{"formula": "rhombohedral Zr3NO", "sg": "R-3, no. 148", "case": "(0001) slab, t_film = 5.2 Å", "xc": "SOGGA", "remark": "doubtful: it includes the strain energy of another functional's geometry", "surface energy per unit area [J m⁻²]": 1.77}
{"formula": "cubic BaNiSb", "sg": "P213, no. 198", "case": "(0 0 1) slab, t_film = 13.6 Å", "xc": "hybrid DFT (HSE06)", "remark": "doubtful: it includes the strain energy of another functional's geometry", "surface energy per unit area [J m⁻²]": 0.58}
{"formula": "monoclinic Ti8C3N2", "sg": "C2/m, no. 12", "case": "(1 1 0) slab, t_film = 5.1 Å", "xc": "PET-MAD-S 1.6 (machine-learned potential)", "surface energy per unit area [J m⁻²]": 2.59}
{"formula": "rhombohedral Ir2Pd3", "sg": "R-3m, no. 166", "case": "(10-11) slab, t_film = 7.1 Å", "xc": "hybrid DFT (HSE06)", "remark": "doubtful: it includes the strain energy of another functional's geometry", "surface energy per unit area [J m⁻²]": 2.07}
{"formula": "Ca3IrAl3Si2", "sg": "P-62m", "case": "(10-10) surface, 11.8 Å film", "xc": "hybrid DFT (HSE06)", "remark": "doubtful: it includes the strain energy of another functional's geometry", "surface energy per unit area [J m⁻²]": 1.07}
{"formula": "TlCNS", "sg": "Pbcm", "case": "(010) surface, 16.7 Å film", "xc": "DFT (r2SCAN)", "surface energy per unit area [J m⁻²]": 0.17}
{"formula": "monoclinic Pd4AuSn", "sg": "C2/m, no. 12", "case": "(1 1 0) slab, t_film = 14.2 Å", "xc": "r²SCAN+D3(BJ)+SOC", "surface energy per unit area [J m⁻²]": 1.97}
{"formula": "monoclinic La4Pd2Ag5", "sg": "P2/m, no. 10", "case": "(1 0 0) slab, t_film = 7.4 Å", "xc": "HISS", "remark": "doubtful: it includes the strain energy of another functional's geometry", "surface energy per unit area [J m⁻²]": 1.04}
{"formula": "hexagonal CaNi2Ga", "sg": "P63/mmc, no. 194", "case": "(10-10) slab, t_film = 3.5 Å", "xc": "vdW-DF3-opt1", "remark": "doubtful: it includes the strain energy of another functional's geometry", "surface energy per unit area [J m⁻²]": 1.67}
{"formula": "tetragonal Zr4FeGa", "sg": "P4/mcc, no. 124", "case": "(1 1 0) slab, t_film = 13.7 Å", "xc": "N12", "remark": "doubtful: it includes the strain energy of another functional's geometry", "surface energy per unit area [J m⁻²]": 1.72}
{"formula": "trigonal SrMg2H6", "sg": "P-31m, no. 162", "case": "(10-11) slab, t_film = 10.0 Å", "xc": "hybrid DFT (HSE06)", "surface energy per unit area [J m⁻²]": 0.44}
{"formula": "orthorhombic CaNiSi2", "sg": "Cmcm, no. 63", "case": "(0 0 1) slab, t_film = 5.8 Å", "xc": "DFT-PBEsol", "surface energy per unit area [J m⁻²]": 1.43}
{"formula": "trigonal Y2SSeH2", "sg": "P-3m1, no. 164", "case": "(11-20) slab, t_film = 7.5 Å", "xc": "PET-OMAD-S (machine-learned potential)", "surface energy per unit area [J m⁻²]": 1.15}
{"formula": "trigonal LaAlSi2", "sg": "P-3m1, no. 164", "case": "(11-20) slab, t_film = 10.4 Å", "xc": "BEEF-vdW", "remark": "doubtful: it includes the strain energy of another functional's geometry", "surface energy per unit area [J m⁻²]": 0.98}
{"formula": "monoclinic Ta3Mo", "sg": "C2/m, no. 12", "case": "(1 0 0) slab, t_film = 13.8 Å", "xc": "r²SCAN+SOC", "remark": "doubtful: it includes the strain energy of another functional's geometry", "surface energy per unit area [J m⁻²]": 2.77}
{"formula": "orthorhombic Sr2PdAuIn4", "sg": "Amm2, no. 38", "case": "(0 1 0) slab, t_film = 9.1 Å", "xc": "DFT (r2SCAN)", "surface energy per unit area [J m⁻²]": 0.88}